{"compound": "ordered Ca2Mg0.5Zn0.5", "space_group": "P4/mmm", "method": "r²SCAN", "wavelength (dip in reflectance) [nm]": 460, "reflectance (dip in reflectance) [%]": 50}
{"compound": "Ba4PI3", "space_group": "Cmmm", "method": "r2SCAN+rVV10", "wavelength (dip in reflectance) [nm]": 660, "reflectance (dip in reflectance) [%]": 3}